With HSE06, we obtain for Fe in an interstitial position (Fe_i) in cubic ordered Ga0.875Al0.125As in F-43m (alloy with an ordered atomic arrangement) a closest iron–arsenic distance, charge state +2 of 2.47 Å and a closest iron–gallium distance, charge state +1 of 2.54 Å.